First-principles data

formula & symmetry & system & theory & remark & result \\
\hline
monoclinic HfO2 & P21/c & carbon on the oxygen site neighboring magnesium on the hafnium site (C_O–Mg_Hf), in its lowest form at each charge & hybrid DFT (HSE06) & not checked against measurements & (2+/1+) double donor level above the valence band 3.46 eV; pressure coefficient of ε(+2/+1) − E_V -16 meV/GPa; pressure dependence of the (+2/+1) level depth below E_C, d(E_C − E_T)/dP 17 meV/GPa \\
diamond cubic Si & Fd-3m & substitutional palladium neighboring hydrogen in an interstitial position (Pd_Si–H_i), net spin 1 μB at charge 0 and 0 μB at charge -1 & hybrid DFT (HSE06) & the spin is unsure & acceptor ionization energy (0/1−) 0.81 eV; (0/1−) acceptor level below the conduction band 0.33 eV \\
4H-SiC & P63mc & interstitial Si, net spin 1 μB at charge +1 and 0 μB at charge 0 & HISS & a lower state was found; one charge is never the lowest (negative U); this method missed its lab check & (1+/0) donor level above the valence band 2.16 eV; donor ionization energy (1+/0) 1.52 eV \\
vanadium on W's site beside O on Se's site in free-standing monolayer 2H-WSe2 & - & - & hybrid DFT (HSE06) & depends on the cell's size; such values missed their lab check & (1+/0) donor level above the valence band -0.18 eV; donor ionization energy (1+/0) 2.25 eV; vacuum-referenced (+1/0) charge transition level -5.65 eV \\